First-principles data

| crystal | theory | result |
|---|---|---|
| Σ5(310) CSL boundary in Cu decorated with C at interstice no. 1 | r2SCAN (our DFT code, relaxing) | E_seg per defect -0.619 eV; GB energy 0.47 J m-2; excess volume ΔV/A 0.418 Å; specific resistance γR 0.618 fΩ m² |
| Se for Si in the film (site 8, with 8 Ti and 1 Si as neighbours) at a contact of amorphous Ti0.50Si0.50 on Si, sample 7 | r2SCAN (VASP, relaxed) | bulk-to-site segregation energy -1.73 eV; ΦBn shift -0.0253 eV; extra volume due to the impurity atom 1.78 Å^3 |
| Cu Σ11(113) GB (2× supercell) with Si substituted at its most open site and a vacancy at its most compressed site | PET-MAD (a learned potential) | E_seg per defect -0.21 eV; GB energy 0.927 J m-2; excess volume ΔV/A 1.01 Å |
| chemisorbed O on 1 ML of Mo on Ru-covered W(110) strained by -4.5% | BEEF-vdW (Quantum ESPRESSO) | adsorption energy of oxygen at a coverage of 1/4 ML -3.98 eV; energy of adsorption of additional oxygen from 1/4 up to 1/2 monolayer coverage -3.96 eV; differential O chemisorption energy (1/2 → 1 ML) -2.59 eV |
| O* on Re(0001) | r2SCAN (our DFT code, free layers: 2, k points: 12, layers: 4) | adsorption energy of oxygen at a coverage of 1/4 ML -3.84 eV; energy of adsorption of additional oxygen from 1/4 up to 1/2 monolayer coverage -3.72 eV; change in work function at a coverage of 1/4 monolayer 0.10 eV; O–surface stretching frequency at 1/4 ML 540 1/cm |
| Ru (11-21) GB + C interstitial (site #2) | LDA (SIESTA, unrelaxed, minimal basis) | specific resistance γR 0.385 fΩ m² |
| O/Ir(1 ML)/Re(0001) (ε = -4.5%) | r2SCAN (VASP, free layers: 2, k points: 12, layers: 4, spin orbit: False) | adsorption energy of oxygen at a coverage of 1/4 ML -1.32 eV; energy of adsorption of additional oxygen from 1/4 up to 1/2 monolayer coverage -0.722 eV; change in work function at a coverage of 1/4 monolayer 0.53 eV; O–surface stretching frequency at 1/4 ML 518 1/cm |
| substitutional Ga on Si site 4 of plane 4, with 4 Si nearest neighbors, in sample 9 of an amorphous Ti0.50Si0.50 contact to Si | HSE06 + SOC | bulk-to-site segregation energy -1.23 eV; ΦBn shift 0.621 eV |